Calculated properties

Formula, Symmetry, System, Theory, Remark, Energy barrier for migration in at least the [1 2 -1] direction [eV]
lanthanum aluminate, "R-3c, no. 167", "diffusion of interstitial arsenic, rhombohedral, 3+ charge state", r²SCAN, only the highest hops were relaxed with spin polarisation, 1.13